a vacancy of P beside a vacancy of P in the same plane in free-standing monolayer phosphorene | r2SCAN+rVV10 (remark: such values missed their lab check) | (0/-) thermodynamic transition level above the valence band edge: 1.40 eV | (0/-) thermodynamic transition level below the conduction band edge: -0.37 eV | ε(0/-1) vs. vacuum: -3.80 eV
thermal ALD of Ir on Ir(111) from Ir(C2H4)2(acac), then (CH3)3CNH2, doses: 10 Pa for 2 s then 100 Pa for 10 s, with 5 s purges, acac: acetylacetonate | a mean-field microkinetic model on optB88-vdW//rev-vdW-DF2 (worse than guessing on published processes) (remark: this model missed its lab check; the model has no sink for the precursor's carbon, so any that stays limits growth; unlimited, CVD-like growth from an endless supply of gas, with solid C favoured) | net growth per cycle of iridium at a deposition temperature of 400 °C: 0.45 atoms/nm²
palladium (110) surface, bare before adsorption, with 4.7 × 10¹⁴ Cl atoms/cm² adsorbed, 0.86 nm² supercell | r2SCAN+rVV10 (remark: its electronic state is in doubt; r2SCAN+rVV10's magnetism here may be an artefact; this method missed its lab check on level shifts) | WF: 5.96 eV | work function change upon surface modification: 1.22 eV
aqueous oxidation of the Si-H bond of Si(AsH2)(SiH3)(OH)-H (a cluster model of silicon with arsenic) by HO2⁻, 3 additional explicit water molecules, 1 M etchant, stepwise oxidation | ωB97M-V/SMD//B3LYP-D4 (remark: this method missed its lab check; probably too high, as this functional overestimates saddles with a long O-O bond) | maximum Gibbs energy rise from the reactants or any minimum to a later transition state at 25 °C: 75.5 kJ mol⁻¹ | per-bond log10 TST rate (rate in s⁻¹) for 1 M etchant at T = 25 °C: -0.4 | log k2 (Eyring, per bond, k2 in M⁻¹ s⁻¹, 25 °C, infinite dilution): 1.6